First-principles data

formula  space group  case  method  remark  result
the gas-phase reaction ScEtCl2 → ScCl2 + Et  -  -  a collision-limit estimate on PBE0-D3(BJ)  not checked against measurements  upper bound on log10(k∞/s⁻¹) at 200 °C -10.7; upper bound on log10(k∞/s⁻¹) at 300 °C -5.5; upper bound on log10(k∞/s⁻¹) at 400 °C -1.9
*SiClI2 → *SiI2 + *Cl on the Ni/Si-terminated NiSi(111) facet  -  -  harmonic transition-state theory on optB88-vdW//rev-vdW-DF2  the same calculation in rev-vdW-DF2 missed its lab check on barriers; the surface itself rearranges; a bond is so stretched that an adsorbate may be little more than its pieces  log10 of the reverse rate constant in s⁻¹ at 300 °C, per site at unit coverages 5.1
gas-phase dissociative ionization e⁻ + SiH2(NEtMe) → SiH2 + NEtMe⁺ (rearranged) + 2 e⁻  -  -  CCSD(T)//ωB97X-D3(BJ)  not checked against measurements  0 K thermochemical threshold energy 8.17 eV
clean (0001)-oriented α-Al2O3 surface  -  surface O atom (bonded to 3 Al, and to Al of the adsorbate; level with the adsorbate-free surface's top heavy atom; one of 3 alike) beside reacted AlMe3 (split into CH3Al (on O) and 2 × CH3 (on Al)), adsorption density 0.73 nm⁻²  r2SCAN ΔSCF on r2SCAN+rVV10 geometries  its lab check passed, but had no case like this; other products may be lower  binding energy Eb of the oxygen 1s level with respect to the vacuum level of the surface without adsorbates (calibrated to one measured line) 536.10 eV; O 1s core-level shift with respect to the substrate line 0.76 eV; initial-state contribution to the O 1s core-level shift relative to the substrate peak 0.65 eV; ΔBE_final(O 1s) vs. substrate peak 0.11 eV
a-SiO2 (4.1 OH/nm²)  -  trimethylaluminium adsorbed, 1.45 nm² periodic slab, gas held at 10 Pa  transition-state theory on r2SCAN+rVV10  not checked against measurements; one patch of a glass that a learned potential made; the slab has a lower form  log10 of the equilibrium fractional coverage by the intact molecule at 250 °C, ignoring reactions -3.7
β-Si3N4(0001) with 6.0 NH2 and 6.0 NH per nm²  -  reaction N-BCl2* + NH3 + NH3 → N-BCl(NH2)* + NH3·HCl (co-reactant's ligand exchange; following N-H* + BCl3 → N-BCl2* + HCl; the grafted B is bonded to one NH of the surface), 1.50 nm² cell  RPBE//r2SCAN+rVV10  not checked against measurements  co-adsorption energy of both molecules before reaction, negative if bound -0.55 eV; reaction energy from separated reactants to adsorbed products, before desorption -0.54 eV
wurtzite-type AlN with zinc substituted on 25% and zirconium on 25% of the cation sites  -  stress-free, one Al24Zn12Zr12N48 SQS, homogeneous ferroelectric reversal along the path through the layered-hexagonal nonpolar reference  LDA  the same calculation in r2SCAN+rVV10 missed its lab check; real films switch at far lower fields  intrinsic switching field from the maximum slope of the energy path, forward 12.5 MV/cm; ideal coercive field from the steepest point of the switching energy profile, backward 13.0 MV/cm
cubic gallium phosphide (GaP)  F-43m  As_Ga at the (111) intrinsic stacking fault, charge state 0, relative to its bulk site  r2SCAN (VASP)  not checked against measurements  relative energy of the site with local hexagonal stacking 0.4 Å from the fault midplane on the cation-face side -0.196 eV; segregation energy E_seg (negative if favourable) in locally hexagonal stacking, 2.8 Å from the fault centre on the anion-face side -0.040 eV; segregation energy in a cubic-stacked layer 3.6 Å from the fault centre towards the cation face -0.124 eV; site energy E_site in cubic (ABC) stacking at a distance of 5.9 Å from the central plane of the fault in the anion-face direction 0.005 eV; segregation energy in a cubic-stacked layer 9.9 Å from the fault centre towards the cation face -0.004 eV
gaseous Te(NMe2)(OH)  -  name: (dimethylamido)(hydroxo)tellurium  PBE0-D3(BJ)//ωB97X-D3(BJ)  not checked against measurements  first vertical ionization energy 8.07 eV; IE_ad 7.38 eV; adiabatic electron affinity (EA_a) 0.73 eV; anion vertical electron detachment energy (VEDE) 2.00 eV
otherwise clean Si(001)-(2×1) with a Ge top layer  -  reaction In(CH3)2* → InCH3* + CH3* (decomposition of an adsorbed fragment; the group's CH3 moves to a surface Ge atom that is three or more bonds from its site, and its In atom bonds to a surface Ge atom that is two bonds from its site) at the two atoms of one dimer (Ge-In(CH3)2 and Ge-CH3), surface cell area 2.36 nm²  r2SCAN+rVV10  -  transition-state interatomic distance of the C–Ge bond made in the reaction 2.44 Å; transition-state interatomic distance of the In–Ge bond made in the reaction 4.20 Å; TS bond length of the In–C bond that is cleaved 2.32 Å; lower bound on the imaginary frequency of the transition state 143 cm-1
CO adlayer on the N-terminated ε-TaN(10-11) surface  -  1.12 nm² surface supercell  rev-vdW-DF2  not checked against measurements; the surface itself rearranges; at best metastable in rev-vdW-DF2; a forced packing, past saturation  average adsorption energy per adsorbate at a coverage of 15.2 nm⁻² (negative if bound) -0.50 eV
hydrogenated amorphous silicon carbide (a-SiC:H, 42 at.% H, Si40C44H60 cell)  -  reaction Si-CH3 + H2 → Si-H + CH4 of one molecule with one Si-CH3 bond, at one 1.88 Å bond picked as typical, with the attacked Si bonded to 4 C, and the leaving C to 3 H and 1 Si at angles of 109°, 112° and 113° to the bond, before the molecule comes  r2SCAN+rVV10  the glass is a bond-switching model  net Bader charge of the silicon atom under attack 2.74 e; Bader charge q(C) of the leaving atom -0.73 e